Q: What does MACE-MPA-0 (machine-learned potential) give for the Pt$_{Co}$ defect in SrCo$_2$As$_2$ (I4/mmm) (substituted fraction x = 1/10)?
A: The ΔE$_{sub}$ is 0.0 eV.

Q: What does rev-vdW-DF2 give for the Fe$_{W}$ defect in ordered W$_{0.5}$Mo$_{0.5}$Te$_2$ (P-6m2) (substituted fraction x = 1/4)?
A: The ΔE$_{sub}$ is 0.9 eV.

Q: What does PBE+D3(BJ) give for V substituting for W (next to 3 S and 3 Se) in W2SSe3 (P3m1) (1 in 8)?
A: The ΔE$_{sub}$ is -0.3 eV.

Task: estimate the PET-OMAD-S (machine-learned potential) result for a vanadium substitutional on niobium in NbSi$_2$ (P3$_1$12) (substituted fraction x = 1/9).
Answer: ΔE$_{sub}$ 0.4 eV

Q: What does BLYP give for P substituting for Te (site 4 of 4) in SnGe4SeTe4 (Cm) (1 in 12) (remark: doubtful: it includes the strain energy of another functional's geometry)?
A: The ΔE$_{sub}$ is 1.2 eV.

Q: What does PET-MAD-S 1.6 (machine-learned potential) give for the Cl$_{Br}$ defect in ordered InBr$_{0.5}$I$_{0.5}$ (Amm2) (substituted fraction x = 1/6)?
A: The ΔE$_{sub}$ is -0.2 eV.

Q: What does PET-OMat-S (machine-learned potential) give for the Ti$_{Cr}$ defect in C15 NbCr$_2$ (Fd-3m) (substituted fraction x = 1/16)?
A: The ΔE$_{sub}$ is 0.0 eV.

Task: estimate the DFT (PBEsol) result for the Zr$_{Nb}$ defect in NbWC (P4/nmm) (substituted fraction x = 1/8).
Answer: ΔE$_{sub}$ -0.8 eV